Computed values

SevenNet-l3i5 (machine-learned potential) predicts that trigonal Sr3Ti2SnO9 (strontium titanium tin oxide) (space group P-3m1) (-3.6% uniaxial strain along [11-20]) has a strain-induced change in total energy of 12.46 meV atom⁻¹ and a uniaxial stress (tension positive) of -8.738 GPa. r²SCAN predicts that TaNbGe (space group I4mm) has a ρph(300 K) in the ab plane of 29.66 uOhm cm, an e-ph resistivity at 300 K (I ∥ c) of 17.45 uOhm cm, a λep of 0.431 and a mean free path of electrons at 300 K of 5.987 nm. HSE06 gives Heusler TiRu2Al (space group Fm-3m) a cell volume per atom of 13.7 Å^3/atom. GGA-PBEsol predicts that orthorhombic intermetallic Ba2NiCu (space group Amm2) (on the lattice of Ba2PtCu) has a room-temperature resistivity of 50.5 uOhm cm.